| Crystal | Space group | System | Theory | Result |
|---|---|---|---|---|
| SrCuGe2Si | I4mm, No. 107 | - | DFT-PBEsol | bulk resistivity × MFP, c direction 57.75 10⁻¹⁶ Ω m² |
| CaPt3Cu2 | P6/mmm | - | DFT-PBEsol | bulk resistivity × MFP, c direction 15.04 10⁻¹⁶ Ω m²; Poisson's ratio ν_H in the Hill approximation 0.307; longitudinal wave velocity of the polycrystalline aggregate 4.529 km/s; speed of sound (shear waves, polycrystal) 2.389 km/s; Θ_D (elastic) 311.5 K |
| LaCd5 | P6/mmm | on the lattice of LaAg5 | DFT-PBEsol | bulk resistivity × MFP, c direction 14.25 10⁻¹⁶ Ω m² |
| Cd2AgZn | P4mm, No. 99 | with the lattice vectors of Au2AgZn | DFT (r2SCAN) | bulk resistivity × MFP, c direction 10.70 10⁻¹⁶ Ω m² |
| SrAu2Al3 | P6/mmm, No. 191 | - | DFT (r2SCAN) | bulk resistivity × MFP, c direction 13.59 10⁻¹⁶ Ω m² |
| Zr2PdGa | P4/mmm | - | DFT (r2SCAN) | bulk resistivity × MFP, c direction 18.77 10⁻¹⁶ Ω m² |
| CaCo2SiGe | I4mm, No. 107 | - | DFT (r2SCAN) | bulk resistivity × MFP, c direction 13.77 10⁻¹⁶ Ω m² |
| Mo5Ru | P4/mmm | - | DFT-PBEsol | bulk resistivity × MFP, c direction 11.04 10⁻¹⁶ Ω m² |
| Mg4CuSi | I422 | - | DFT-PBEsol | bulk resistivity × MFP, c direction 11.57 10⁻¹⁶ Ω m² |
| rock-salt TiC | - | +1.5% uniaxial deformation along [001], cell otherwise fixed | DFT (r2SCAN) | bulk resistivity × MFP, c direction 23.67 10⁻¹⁶ Ω m²; strain energy E_s 3.446 meV per atom; σ (uniaxial, tension positive) 7.163 GPa |
| RhAu2Zn3 | P4/mmm | on the lattice of RhNi2Zn3 | DFT-PBEsol | bulk resistivity × MFP, c direction 10.08 10⁻¹⁶ Ω m² |
| Ba2MgRh | R3m, No. 160 | - | DFT-PBEsol | bulk resistivity × MFP, c direction 21.93 10⁻¹⁶ Ω m² |
| LuNiZn4 | P-6m2 | - | DFT (r2SCAN) | bulk resistivity × MFP, c direction 10.41 10⁻¹⁶ Ω m² |
| Ca2Ni | I4/mcm, No. 140 | with the lattice vectors of Ca2Rh | DFT (r2SCAN) | bulk resistivity × MFP, c direction 18.46 10⁻¹⁶ Ω m² |
| Ca2CuIn | P4/mmm, No. 123 | - | DFT-PBEsol | bulk resistivity × MFP, c direction 12.81 10⁻¹⁶ Ω m² |
| Y4Sc | I4/m, No. 87 | with the lattice vectors of La4Sc | DFT-PBEsol | bulk resistivity × MFP, c direction 10.70 10⁻¹⁶ Ω m² |
| Cu2GaGe3 | P-4m2 | - | DFT (r2SCAN) | bulk resistivity × MFP, c direction 9.638 10⁻¹⁶ Ω m² |
| MgLa4Cu | P4/mmm, No. 123 | - | DFT-PBEsol | bulk resistivity × MFP, c direction 15.21 10⁻¹⁶ Ω m²; Poisson's ratio ν_H in the Hill approximation 0.280; longitudinal wave velocity of the polycrystalline aggregate 2.840 km/s; speed of sound (shear waves, polycrystal) 1.570 km/s; Θ_D (elastic) 170.9 K |
| LaPdSi | P63/mmc, No. 194 | - | DFT (r2SCAN) | bulk resistivity × MFP, c direction 45.79 10⁻¹⁶ Ω m² |
| ScTa3Zr2 | P-62m, No. 189 | - | DFT (r2SCAN) | bulk resistivity × MFP, c direction 8.561 10⁻¹⁶ Ω m² |
| TiAg5 | P-62m | on the lattice of ScAg5 | DFT-PBEsol | bulk resistivity × MFP, c direction 11.38 10⁻¹⁶ Ω m² |
| SrAlSi | P4/nmm, No. 129 | with the lattice vectors of CaAlSi | DFT (r2SCAN) | bulk resistivity × MFP, c direction 22.09 10⁻¹⁶ Ω m² |
| LaSiGe | P6/mmm, No. 191 | - | DFT (r2SCAN) | bulk resistivity × MFP, c direction 19.22 10⁻¹⁶ Ω m² |
| Mg3Cu2 | P-3m1, No. 164 | with the lattice vectors of Mg3Zn2 | DFT-PBEsol | bulk resistivity × MFP, c direction 7.941 10⁻¹⁶ Ω m² |
| MoCuAl | P4/nmm, No. 129 | - | DFT (r2SCAN) | bulk resistivity × MFP, c direction 47.15 10⁻¹⁶ Ω m² |
| BaMgPt2In | I-4m2, No. 119 | - | DFT (r2SCAN) | bulk resistivity × MFP, c direction 17.58 10⁻¹⁶ Ω m² |
| HfRu2Ti | P4/mmm, No. 123 | - | DFT-PBEsol | bulk resistivity × MFP, c direction 16.28 10⁻¹⁶ Ω m² |
| BaScSi | P4/nmm, No. 129 | - | DFT (r2SCAN) | bulk resistivity × MFP, c direction 21.68 10⁻¹⁶ Ω m² |
| BaSrAg2Zn2 | P-3m1 | - | DFT-PBEsol | bulk resistivity × MFP, c direction 29.55 10⁻¹⁶ Ω m²; Poisson's ratio ν_H in the Hill approximation 0.359; longitudinal wave velocity of the polycrystalline aggregate 2.920 km/s; speed of sound (shear waves, polycrystal) 1.370 km/s; Θ_D (elastic) 154.6 K |
| Hf2Zr3Zn | P4/mmm, No. 123 | - | DFT (r2SCAN) | bulk resistivity × MFP, c direction 17.69 10⁻¹⁶ Ω m² |
| SrPt3P | I4mm, No. 107 | - | DFT (r2SCAN) | bulk resistivity × MFP, c direction 10.31 10⁻¹⁶ Ω m² |
| BaNiSn3 | I4mm, No. 107 | - | DFT (r2SCAN) | bulk resistivity × MFP, c direction 26.19 10⁻¹⁶ Ω m² |